Simulation summary

(101) face of α-cristobalite (SiO2) bearing 4.9 single silanols (≡Si–OH) per square nanometre, reaction O-InMe2* + O → O-InMe(CH2)* + OH (hydrogen abstraction by a radical; following O-H* + InMe3 → O-InMe2* + CH4; the grafted In is bonded to one O and one OH of the surface), simulation cell of area 1.63 nm² / r²SCAN+rVV10 / zero-point correction to the activation barrier (from the adsorbed state) -0.15 eV / zero-point correction to the transition-state energy (relative to the separated reactants) -0.13 eV / zero-point correction to the reaction energy (from the separated reactants to the separated products) -0.14 eV
clean strained-Si (001) surface (2×1, +3.0% in-plane strain), reaction BH3(g) → BH2* + H* (dissociative adsorption) at the two atoms of one dimer (bare Si and bare Si), surface supercell of 2.51 nm² / r²SCAN+rVV10 / zero-point correction to the activation barrier (from the adsorbed state) -0.04 eV / zero-point correction to the transition-state energy (relative to the separated reactants) 0.06 eV / zero-point correction to the adsorption energy before reaction 0.10 eV / zero-point correction to the reaction energy (from the separated reactants to the product) 0.07 eV